- bare Ru(0001), surface Ru atom (bonded to 9 Ru, and to 2 Si of the adsorbate; 0.1 Å above the adsorbate-free surface's top heavy atom) beside reacted Si2Cl6 (split into ClSi (on Ru), 3 × Cl (on Ru) and Cl2Si (on Ru)), coverage 0.99 per nm²: r²SCAN on r²SCAN+rVV10 geometries (remark: other products may be lower) Bader charge of Ru (ground state) -0.48 e, Bader charge of Ru (with the core hole, counting its charge) -0.72 e